Computed values

At the transition-state theory on optB88-vdW//r2SCAN+rVV10 level, the reaction O-H* + Si3H8 → O-SiH2(SiH3)* + SiH4 on amorphous SiO₂ with 4.1×10¹⁴ OH/cm² (cell footprint 1.45 nm², gas pressure set to 10 Pa) (remark: r2SCAN+rVV10 missed its lab check on sticking probabilities; one patch of a glass that a learned potential made; the slab has a lower form; with estimated vibrations) shows a log₁₀ of the net reaction rate per surface site (s⁻¹) at 150 °C, side reactions ignored of -13.4, a log₁₀ of the net reaction rate per surface site (s⁻¹) at 250 °C, side reactions ignored of -11.1, a log₁₀ of the net reaction rate per surface site (s⁻¹) at 350 °C, side reactions ignored of -9.5 and a log₁₀ of the net reaction rate per surface site (s⁻¹) at 450 °C, side reactions ignored of -8.4.
At the transition-state theory on rev-vdW-DF2//r2SCAN+rVV10 level, the reaction Hf(NMe2)4 → C8H23HfN4* + H* (by C-H scission; Hf(NMe2)4 = tetrakis(dimethylamido)hafnium) at a full inhibitor layer of methanethiol (bound by MeSH → CH3S* + ½ H2; 8.1 per nm²) on bare W(110) (1.48 nm² cell, gas at 10 Pa) (remark: not checked against measurements; a product has no bond to the surface, and might desorb; with estimated vibrations) shows a log₁₀ of the net reaction rate per surface site (s⁻¹) at 150 °C, side reactions ignored of -39.7, a log₁₀ of the net reaction rate per surface site (s⁻¹) at 250 °C, side reactions ignored of -33.4 and a log₁₀ of the net reaction rate per surface site (s⁻¹) at 350 °C, side reactions ignored of -29.1.
According to transition-state theory on rev-vdW-DF2//r2SCAN+rVV10, the reaction Hf(NEtMe)4 → C12H31HfN4* + H* (by C-H scission; Hf(NEtMe)4 = tetrakis(ethylmethylamido)hafnium) on bare Pt(111) slab (cell footprint 1.07 nm², gas pressure set to 10 Pa) (remark: this method missed its lab check on sticking probabilities; assumes that the H is carried off; crowded by its periodic images; its electronic state is in doubt; with estimated vibrations) has a log₁₀ of the net reaction rate per surface site (s⁻¹) at 150 °C, side reactions ignored of 4.1, a log₁₀ of the net reaction rate per surface site (s⁻¹) at 250 °C, side reactions ignored of 4.1, a log₁₀ of the net reaction rate per surface site (s⁻¹) at 350 °C, side reactions ignored of 4.0 and a log₁₀ of the net reaction rate per surface site (s⁻¹) at 450 °C, side reactions ignored of 4.0.
According to transition-state theory on rev-vdW-DF2//r2SCAN+rVV10, the reaction [C4H9O3P]H* + MoCl5 → [C4H9O3P]MoCl4* + HCl at a full inhibitor layer of butylphosphonic acid (bound by BuPO3H2 → PC4H10O3* + ½ H2; 5.6 per nm²) on bare TiN(100) (1.78 nm² cell, gas at 10 Pa) (remark: not checked against measurements; from a constrained structure, not a true saddle; the adsorbed precursor is ionized, so this holds only at about one per cell; the final products' energy is unknown; with estimated vibrations) has a log₁₀ of the net reaction rate per surface site (s⁻¹) at 250 °C, side reactions ignored of -54.9, a log₁₀ of the net reaction rate per surface site (s⁻¹) at 400 °C, side reactions ignored of -43.2 and a log₁₀ of the net reaction rate per surface site (s⁻¹) at 550 °C, side reactions ignored of -35.7.
At the transition-state theory on rev-vdW-DF2//r2SCAN+rVV10 level, the reaction [C4H9S]* + RuCp2 → C5H5* + [C4H9S]Ru(C5H5) (RuCp2 = bis(cyclopentadienyl)ruthenium) at a full inhibitor layer of butanethiol (bound by BuSH → C4H9S* + ½ H2; 6.1 per nm²), less one molecule per cell, on bare Cu(111) slab (cell footprint 1.48 nm², gas pressure set to 10 Pa) (remark: not checked against measurements; from a constrained structure, not a true saddle; the products lie above the transition state; the top may be a constrained point on the way into the layer; with estimated vibrations) shows a log₁₀ of the net reaction rate per surface site (s⁻¹) at 150 °C, side reactions ignored of -27.2, a log₁₀ of the net reaction rate per surface site (s⁻¹) at 250 °C, side reactions ignored of -21.9 and a log₁₀ of the net reaction rate per surface site (s⁻¹) at 350 °C, side reactions ignored of -18.3.
According to transition-state theory on HSE06-D3(BJ)//r2SCAN+rVV10, the reaction MeSO3H → O3SMe* + H* (by O-H scission; MeSO3H = methanesulfonic acid) on amorphous Al2O3 with 7.2 OH per nm² (1.11 nm² cell, gas at 10 Pa) (remark: r2SCAN+rVV10 missed its lab check on sticking probabilities; no saddle was found; one patch of a glass that a learned potential made; the product can fall back, so it assumes a further step that takes 1 s; the slab has a lower form) has a log₁₀ of the net reaction rate per surface site (s⁻¹) at 150 °C, side reactions ignored of 4.3, a log₁₀ of the net reaction rate per surface site (s⁻¹) at 250 °C, side reactions ignored of 1.2, a log₁₀ of the net reaction rate per surface site (s⁻¹) at 350 °C, side reactions ignored of -1.4 and a log₁₀ of the net reaction rate per surface site (s⁻¹) at 450 °C, side reactions ignored of -3.2.
According to transition-state theory on rev-vdW-DF2//r2SCAN+rVV10, the reaction Hf(OtBu)4 → C16H35HfO4* + H* (by C-H scission; Hf(OtBu)4 = tetrakis(tert-butoxo)hafnium) at a full inhibitor layer of butanethiol (bound by BuSH → C4H9S* + ½ H2; 5.7 per nm²), less one molecule per cell, on bare Ru(0001) slab (cell footprint 1.57 nm², gas pressure set to 10 Pa) (remark: not checked against measurements; assumes that the H is carried off; with estimated vibrations) has a log₁₀ of the net reaction rate per surface site (s⁻¹) at 150 °C, side reactions ignored of -23.7, a log₁₀ of the net reaction rate per surface site (s⁻¹) at 250 °C, side reactions ignored of -20.3 and a log₁₀ of the net reaction rate per surface site (s⁻¹) at 350 °C, side reactions ignored of -17.9.
At the transition-state theory on r2SCAN+rVV10 level, the reaction [C5H7O2]* + Hf(MeCp)2Me(OMe) → Me* + [C5H7O2]Hf(MeCp)2(OMe) (Hf(MeCp)2Me(OMe) = methoxo(methyl)bis(methylcyclopentadienyl)hafnium) at a full inhibitor layer of acetylacetone (enol) (bound by Hacac + NH2* → C5H7O2* + NH3; 3.4 per nm²), less one molecule per cell, on amorphous Si₃N₄ with 4.3 NH₂ and 4.3 NH per 100 Å² of surface (cell footprint 1.16 nm², gas pressure set to 10 Pa) (remark: not checked against measurements; a higher saddle may lie on the way; an unconfirmed saddle; its edge-sharing tetrahedra may be unusually reactive; one patch of a glass that a learned potential made; the slab has a lower form; with estimated vibrations) shows a log₁₀ of the net reaction rate per surface site (s⁻¹) at 150 °C, side reactions ignored of -35.6, a log₁₀ of the net reaction rate per surface site (s⁻¹) at 250 °C, side reactions ignored of -29.8 and a log₁₀ of the net reaction rate per surface site (s⁻¹) at 350 °C, side reactions ignored of -25.8.
According to transition-state theory on optB88-vdW//r2SCAN+rVV10, the reaction AsH3 → AsH2* + H* (with the H going to the surface's O) on amorphous HfO₂ with 6.7×10¹⁴ OH/cm² (cell footprint 1.19 nm², gas pressure set to 10 Pa) (remark: r2SCAN+rVV10 missed its lab check on sticking probabilities; a by-product's leaving isn't counted; one patch of a glass that a learned potential made; other bonds change too; the product can fall back, so it assumes a further step that takes 1 s) has a log₁₀ of the net reaction rate per surface site (s⁻¹) at 150 °C, side reactions ignored of -16.1, a log₁₀ of the net reaction rate per surface site (s⁻¹) at 250 °C, side reactions ignored of -15.3, a log₁₀ of the net reaction rate per surface site (s⁻¹) at 350 °C, side reactions ignored of -14.7 and a log₁₀ of the net reaction rate per surface site (s⁻¹) at 450 °C, side reactions ignored of -14.3.
At the transition-state theory on optB88-vdW//r2SCAN+rVV10 level, the reaction MoO2Cl* + H2 → MoHOCl(OH)* on amorphous WO3 with 4.1 OH per nm² (a model of tungsten's native oxide), carrying the product of O-H* + MoO2Cl2 → O-MoO2Cl* + HCl (1.46 nm² cell, gas at 10 Pa) (remark: not checked against measurements; one patch of a glass that a learned potential made; the precursor's own reaction is doubtful; the product can fall back, so it assumes a further step that takes 1 s; with estimated vibrations) shows a log₁₀ of the net reaction rate per surface site (s⁻¹) at 150 °C, side reactions ignored of -20.1, a log₁₀ of the net reaction rate per surface site (s⁻¹) at 250 °C, side reactions ignored of -18.4, a log₁₀ of the net reaction rate per surface site (s⁻¹) at 350 °C, side reactions ignored of -17.3 and a log₁₀ of the net reaction rate per surface site (s⁻¹) at 450 °C, side reactions ignored of -16.5.
According to transition-state theory on rev-vdW-DF2//r2SCAN+rVV10, the reaction Mo(CO)6 → Mo(CO)5* + CO* at a full inhibitor layer of C6H6 (bound by C6H6 → C6H5* + ½ H2; 2.6 per nm²), less one molecule per cell, on bare Mo(110) slab (cell footprint 1.54 nm², gas pressure set to 10 Pa) (remark: not checked against measurements; no saddle was found; the product can fall back, so it assumes a further step that takes 1 s; the products lie above the transition state; with estimated vibrations) has a log₁₀ of the net reaction rate per surface site (s⁻¹) at 150 °C, side reactions ignored of -1.0, a log₁₀ of the net reaction rate per surface site (s⁻¹) at 250 °C, side reactions ignored of -0.8 and a log₁₀ of the net reaction rate per surface site (s⁻¹) at 350 °C, side reactions ignored of -0.7.
According to transition-state theory on r2SCAN+rVV10, the reaction O-[C3H9Si]* + Hf(NMe2)4 → O-Hf(NMe2)3* + [C3H9Si]NMe2 (Hf(NMe2)4 = tetrakis(dimethylamido)hafnium) at a full inhibitor layer of (dimethylamino)trimethylsilane (bound by SiMe3(NMe2) + H* → SiC3H9* + C2H7N; 3.0 per nm²) on hydroxylated m-ZrO₂(1̄11) surface (4.5 bridging OH/nm²) (cell footprint 1.33 nm², gas pressure set to 10 Pa) (remark: not checked against measurements; from a constrained structure, not a true saddle; the final products' energy is unknown; with estimated vibrations) has a log₁₀ of the net reaction rate per surface site (s⁻¹) at 150 °C, side reactions ignored of -50.5, a log₁₀ of the net reaction rate per surface site (s⁻¹) at 250 °C, side reactions ignored of -42.4 and a log₁₀ of the net reaction rate per surface site (s⁻¹) at 350 °C, side reactions ignored of -36.9.